Ag5MgS4 (Immm) | r2SCAN | Ag–S nearest-neighbor distance: 2.47 angstrom | Mg–S nearest-neighbor distance: 2.58 angstrom